Calculated properties

r²SCAN run on Co₃Be₂Si (P-3m1) finished: bulk elastic modulus = 238 GPa
HSE run on Y₂HfO₅ (C2/c) (remark: without LO-TO splitting) finished: highest-frequency Γ mode without LO–TO splitting = 719 cm^-1
r²SCAN run on Hf₃BN(011) slab (Pnma) finished: surface energy σ = 2.5 J/m2
r²SCAN run on Mg11V10O21 (Cm) finished: highest magnetic moment on any atom = 2.14 μ_B, μ_0M = 0.00 T, ferromagnetic stabilization energy relative to the lowest competing magnetic order = -342 meV per magnetic atom
r2SCAN+rVV10 run on La₃AsTe₃ (Pnma) finished: G = 25 GPa, E = 64 GPa
r²SCAN run on TiGaSb (P4/nmm) (remark: the magnetic order is undecided) finished: magnetic moment = 0.2 μB per atom
r²SCAN run on ZnSO₄·H₂O (C2/c) finished: crystallographic density D_x = 3.37 g/cm^3, formation energy with respect to competing phases = -26 meV/atom, cohesive energy E_c = 4.02 eV per atom; vs experiment: density = 3.28 g/cm³ (288 K)
HSE run on Ga₁₆V₂O₂₉ (P321) finished: computed band-gap energy = 4.8 eV